Compound, Space group, Case, Method, Remark, Result
Be-doped polar orthorhombic HfO2 (Pca2₁) with Be on 3.12% of cation sites and charge-compensating vacancies on 1.56% of O sites, -, "(111) layer, 0% biaxial strain, one quasi-random Hf31BeO63 structure, lowest polarization-inversion path found with no constraint on the path, 32 formula units", HSE06 on r2SCAN+rVV10 geometries, not checked against measurements, switching barrier 45.1 meV per formula unit
amorphous Ga-Zn mixed oxide with a molar Ga-to-Zn ratio of 2:1, -, "O atom (bonded to 3 Ga at 1.83 to 1.98 Å), non-defective cell, melt-quench realization 8", HSE06 on r2SCAN geometries, such values missed their lab check; a learned potential made the glass, quadrupole coupling C_Q of ¹⁷O 4.62 MHz
wurtzite GaN, "P63mc, #186", "Mn-P pair (MnGa–PN), charge 0, spin 2, about C3v symmetry, nucleus: N with 4 Ga at 1.98 to 2.01 Å, 2.65 Å from the atom with the most spin", PBEsol on HSE06 geometries, -, isotropic ¹⁴N hyperfine coupling a 0.69 MHz; axial ¹⁴N hyperfine coupling b (A∥ = a + 2b) 0.17 MHz; quadrupole coupling eQVzz/h of ¹⁴N 0.48 MHz; net spin on the atom (in its Voronoi cell) 0.012 electrons
an extra In atom in amorphous LaAlO3, -, mean over cells' lowest sites, DFT (r2SCAN), not checked against measurements; a learned potential made the glass; charge or spin leaves the guest in some cells, transition level above valence band (+1/0) 3.50 eV
non-crystalline In–Ga–Zn oxide with [In]:[Ga]:[Zn] = 10:1:1, -, "O atom (bonded to 1 In, 1 Ga and 1 Zn at 1.82 to 2.07 Å), non-defective cell, melt-quench realization 7", DFT (r2SCAN), such values missed their lab check; a learned potential made the glass, quadrupole coupling C_Q of ¹⁷O 4.54 MHz; field-gradient asymmetry η 0.70
ZrN, "Fm-3m, #225", "B hopping between interstitial positions, stable site: B on an N site with the N kicked out, topmost saddle of the 3D hopping network, B next to 1 N", DFT (r2SCAN), -, vibrational energy ħω of B in the fixed host (lower of two modes across the path) 96 meV; vibrational energy ħω of B in the fixed host (higher of two modes across the path) 101 meV
interstitial H in amorphous In2O3 (in cells of 150 atoms), -, 150-atom sample no. 1, HSE06 (relaxed in HSE06) + transition-state theory with r2SCAN prefactors, "a learned potential made the glass; the activation energy is too high, to judge by measurements on In-Ga-Zn oxides", "activation energy of the defect's diffusivity (charge +1, 100 to 400 °C) 1.20 eV; log10 of the diffusivity's Arrhenius prefactor in cm²/s (charge +1, 100 to 400 °C) -1.3"
La-doped tetragonal (P42/nmc) Hf0.25Zr0.75O2 with La on 6.25% of cation sites and compensating vacancies on 1.56% of O sites, -, "σ = 0, single SQS configuration, Zr23Hf7La2O63", r2SCAN+rVV10, -, volume per cation site 34.12 Å³
monoclinic (P21/c) ZrO2, -, "clamped to the polar phase's (101) plane at +1% biaxial strain, in its own lowest orientation", r2SCAN+rVV10, -, mean in-plane stress (positive if tensile) 1.0 GPa
non-crystalline In–Ga–Zn oxide with [In]:[Ga]:[Zn] = 1:4:1, -, "O atom (neighbours Zn at 1.88 Å (which has 4 O), Ga at 1.88 Å (4 O), Ga at 1.90 Å (5 O); 2.03 Å from the defect) at an O vacancy (charge +2; the missing O was bonded to 1 In, 2 Ga and 1 Zn; nearest metals Ga at 1.9 Å, Zn at 2.2 Å, In at 2.3 Å, Ga at 2.4 Å and Ga at 3.5 Å), spectrum broadened by 1 eV, photon energies calibrated using the experimental ZnO peak", r2SCAN with half a core hole, not checked against measurements; a learned potential made the glass; includes a lasting rearrangement of the glass, peak cross-section of the O K-edge absorption (1st of 4 peaks) 1.29 Mb; peak cross-section of the O K-edge absorption (2nd of 4 peaks) 0.92 Mb; peak cross-section of the O K-edge absorption (3rd of 4 peaks) 0.68 Mb; peak cross-section of the O K-edge absorption (4th of 4 peaks) 0.66 Mb
pristine (001) facet of m-HfO2, -, "surface Hf atom (bonded to 6 O, and to O of the adsorbate; 1.1 Å below the adsorbate-free surface's top heavy atom) beside intact adsorbed N2O, adsorbed at an areal density of 0.95/nm²", HSE06 ΔSCF on r2SCAN+rVV10 geometries, "its lab check passed, but had no case like this; the surface is metastable, as it has a lower form; less sure for a transition metal in a compound", core-level Hf 4f7/2 binding-energy shift (relative to the substrate's own line) 0.20 eV
ordered Hf0.5Zr0.5O2, "Pc, #7", "Ta-O pair (Ta_Hf–O_i), polar orthorhombic phase, Hf and Zr in alternate (001) planes, charge -2, spin 1/2, about C1 symmetry, nucleus: O with 2 Zr at 2.01 to 2.17 Å and 1 Ta at 2.10 Å, 2.1 Å from the atom with the most spin", r2SCAN on HSE06 geometries, -, quadrupole coupling eQVzz/h of ¹⁷O 2.39 MHz; net spin on the atom (in its Voronoi cell) 0.043 electrons
clean W(110), -, "C atom (in C5H13O2Si; bonded to 2 H and 2 C) of reacted Si(nPr)(OMe)3 (split into C5H13O2Si (on W) and CH3O (on W)), adsorbed at an areal density of 0.67/nm²", PBEsol ΔSCF on r2SCAN+rVV10 geometries, "not checked against measurements; other products may be lower; a charge-transfer final state, so the main line may lie higher", "core-level C 1s binding-energy shift (relative to C bonded to 2 H and 2 C in gaseous Si(nPr)(OMe)3, after adding the adsorbate-free surface's work function) -0.72 eV"
"N-doped Si3Ge (P-4m2, 3.12% of Ge sites substituted, 3.8×10²⁰ cm⁻³)", -, "ordered alloy, neutral dopant supercell, cell not relaxed after doping (undoped r2SCAN lattice), m site, no spin-orbit", LAK on r2SCAN geometries, "not checked against measurements; another form is close in energy, and other methods may prefer it", shift of the valence band edge on doping (aligned at the host's cores) -0.014 eV; spectral weight kept by the valence band edge 94 %; share of the valence band edge on N 0.9 %; spin splitting of the valence band edge (minority minus majority) -0.007 eV
ZB ZnO containing 16.7% lithium and 16.7% scandium (cation basis), -, "σ = 0, single SQS configuration, Zn32Li8Sc8O48", HSE06 on r2SCAN+rVV10 geometries, this method missed its lab check, computed band gap (counting any defect levels) 3.2 eV
TiAl, "P4/mmm, #123", "L1₀, (001)[110] shear, other stresses relaxed", RPBE, -, true shear stress (at 1.4% shear strain) 1.50 GPa; true shear stress (at 3.5% shear strain) 3.71 GPa; true shear stress (at 7% shear strain) 7.17 GPa; true shear stress (at 10.5% shear strain) 10.2 GPa; true shear stress (at 14% shear strain) 12.6 GPa; true shear stress (at 17.5% shear strain) 14.2 GPa
H3PO4-mediated Si–N bond hydrolysis in Si(OH)3–N(CH3)2 (SiCN cluster model) in water, -, "explicit solvation by 3 further H2O, 1 mol dm⁻³ etchant, by an associative mechanism", B3LYP-D4/C-PCM, this method missed its lab check; ωB97M-V's Si-N barriers are far below those from measured etch rates, Gibbs energy rise at 25 °C (between the two points that set ωB97M-V's barrier) 32.3 kJ/mol
near-interface V_O plus F for SiO2 on Si(001) (interface model 3), -, at a depth of 0.3 Å in the Si from interface 1, DFT (r2SCAN), one site in one model; not checked against measurements, binding energy (positive if bound) relative to interstitial F 8.1 Å into the Si (Fermi level at the VBM of Si) 1.84 eV; binding energy (positive if bound) relative to interstitial F 8.1 Å into the Si (Fermi level at mid-gap of Si) 1.84 eV; binding energy (positive if bound) relative to interstitial F 8.1 Å into the Si (Fermi level at the CBM of Si) 1.80 eV
gas-phase ligand exchange Ir(Me-amd)(CO)2 + SiH2Cl2 → IrCl(CO)2 + SiH2ClN(C(CH3)(NCH3))(CH3), -, "Me-amd: N,N'-dimethylacetamidinate", transition-state theory with Eckart tunneling on PBE0-D3(BJ)//ωB97X-D3(BJ), not checked against measurements, "log10 of the rate constant in cm³ molecule⁻¹ s⁻¹ (100 °C, high-pressure limit) -22.8; log10 of the rate constant in cm³ molecule⁻¹ s⁻¹ (200 °C, high-pressure limit) -21.5; log10 of the rate constant in cm³ molecule⁻¹ s⁻¹ (300 °C, high-pressure limit) -20.6; log10 of the rate constant in cm³ molecule⁻¹ s⁻¹ (400 °C, high-pressure limit) -19.9"
a-In-Ga-Zn-O (In:Ga:Zn = 3:1:1) containing an O_i defect, -, "site where the 0 charge state forms a peroxide anion, one O coordinated to three In at 2.26, 2.29 and 2.31 Å, the other to two In at 2.27 and 2.28 Å", HISS, "a learned potential made the glass; not checked against measurements, and a related check on crystals missed; a single hole may be bound too weakly; one site in one model; includes a lasting rearrangement of the glass", transition level below conduction band (-1/-2) 0.82 eV; transition level above valence band (-1/-2) 2.08 eV
wurtzite AlN, P63mc, "Pd on Al's site, charge +1, spin 1, about C3v symmetry, nucleus: N with 3 Al at 1.88 to 1.91 Å and 1 Pd at 2.04 Å, 2.04 Å from the atom with the most spin, mean of 3 alike", DD-PBE0 on HSE06 geometries, -, isotropic ¹⁴N hyperfine coupling a 9.24 MHz; axial ¹⁴N hyperfine coupling b (A∥ = a + 2b) 6.84 MHz; quadrupole coupling eQVzz/h of ¹⁴N 3.29 MHz; net spin on the atom (in its Voronoi cell) 0.337 electrons
Ti, "P63/mmc, #194", "freestanding 1.27 nm thick membrane with (10-10) surface orientation, made, 10 atomic layers thick, both Ti surface layers 0.85 Å above the subsurface layer as cut, current in the [0001] direction at 300 K", PBEsol on rescaled r2SCAN geometries, not checked against measurements; functionals differ widely on its moments, ballistic conductance per width (Fermi level shifted by -0.2 eV) 6.63 G₀/nm; ballistic conductance per width (Fermi level shifted by -0.1 eV) 7.55 G₀/nm; ballistic conductance per width (Fermi level shifted by +0.1 eV) 10.7 G₀/nm; ballistic conductance per width (Fermi level shifted by +0.2 eV) 12.2 G₀/nm
theta-Al2O3, "C2/m, #12", "H at an interstitial site (H_i), spin-polarized, total moment 0 μB at charge state +1 and 1 μB at charge state 0", DD-r2SCAN, one charge is never the lowest (negative U); such values missed their lab check, vertical photoionization energy (electron release from charge 0) 6.68 eV; vertical emission energy if radiative (hole capture at charge 0) 1.97 eV
amorphous Ga-Zn mixed oxide with a molar Ga-to-Zn ratio of 1:5, -, "Zn atom (bonded to 4 O; 3.41 Å from the defect) at interstitial H (charge +1; as a hydroxyl; nearest metals Zn at 2.5 Å, Ga at 2.5 Å, Zn at 2.5 Å, Zn at 2.6 Å and Zn at 2.7 Å)", DFT (r2SCAN), such values missed their lab check; a learned potential made the glass, quadrupole coupling C_Q of ⁶⁷Zn 49.4 MHz; field-gradient asymmetry η 0.43
4H-SiC, P63mc, "vanadium (V, which isn't a vacancy) on Si's site next to interstitial C, 4H polytype, charge +2, Cs symmetry, atom: the defect's C, with 2 C and 1 V as neighbours", DFT (r2SCAN), further local modes may be missing, "on-site force constant (stiffest axis, with all other atoms held) 55.8 eV/Å²; on-site force constant (middle axis, with all other atoms held) 24.7 eV/Å²; on-site force constant (softest axis, with all other atoms held) 7.18 eV/Å²"
tellurium-doped AlAs (F-43m) with a dopant concentration of 6.8×10²⁰ atoms/cm³ (3.12% of the arsenic replaced), -, "periodic neutral impurities, r2SCAN lattice of the undoped host, spin-orbit coupling neglected", LAK on r2SCAN geometries, the same calculation in HSE06 missed its lab check, computed change in the band gap on doping (between the host-like band edges) 0.001 eV
Si dangling bond with three Si back-bonds in the near-interface region of Si(001) covered by HfO2, -, "0.7 Å into the Si from interface 2, the lower (001) face of Si against HfO2, total charge 0, reaction: Si• + H2O → Si-OH + H", RPBE + transition-state theory with a kT/h prefactor, "one path at one site in one model; the bonds that change differ from those named; the released atom ends up bonded, not free; only one step of a longer route, starting from an intermediate; not checked against measurements", log10 of the zero-point-corrected reverse rate per second (at 125 °C) -5.9; log10 of the zero-point-corrected reverse rate per second (at 400 °C) 2.0
amorphous In-Ga mixed oxide with a molar In-to-Ga ratio of 1:5, -, "Ga atom (bonded to 5 O; 3.65 Å from the defect) at an O vacancy (charge 0; the missing O was bonded to 1 In and 2 Ga; nearest metals In at 1.4 Å, Ga at 1.5 Å, Ga at 2.5 Å, In at 3.4 Å and Ga at 3.6 Å)", DFT (r2SCAN), "such values missed their lab check; a learned potential made the glass; the sign means little, as η is near 1", quadrupole coupling C_Q of ⁷¹Ga -21.1 MHz; field-gradient asymmetry η 0.91
diffusion of the pair of substitutional S and a vacancy on Al sites along the (211) twin boundary in θ-CuAl2, -, -, DFT (PBEsol), not checked against measurements; a lower path may exist, "migration barrier (along [01-1]) 0.69 eV; migration barrier (in the plane, perpendicular to [01-1]) 0.69 eV; migration barrier in the easiest direction minus the bulk's -0.17 eV; migration barrier in the easiest direction minus the bulk's, plus the segregation energy -0.74 eV"
Ru, P63/mmc, "Al-S pair (Al on Ru's site and S on Ru's site), 96-site supercell, 3.73 Å apart, on lattice sites 4.27 Å apart, sharing 3 host neighbours", RPBE on rescaled r2SCAN geometries, "the same calculation in r2SCAN missed its lab check on indium's pairs in Cu and Ag; the interaction reaches far, so further shells and periodic images may matter", binding energy (positive if they attract) -0.067 eV
S-for-Ni substitution at the NiAl(110)‖w-AlN(000-1) (N-terminated) coincidence interface, -, "solute on an Ni site 1.0 Å from the interface, one per 0.93 nm², 8:11 cell match, 12.4° rotation, AlN strain 3.7% and -2.7%", DFT (r2SCAN), "not checked against measurements; an idealized interface, with no sites tried inside the AlN", segregation energy from a substitutional site in bulk NiAl (negative if bound) -2.29 eV
"Si(100)-(2×1), with one H on each dimer atom", -, "F atom (bonded to Si of the surface) of adsorbed atomic F, coverage 0.85 per nm²", r2SCAN+rVV10, a bond of the surface opens, bond length F-Si (to the surface) 1.62 Å; height above the adsorbate-free surface's top heavy atom 0.8 Å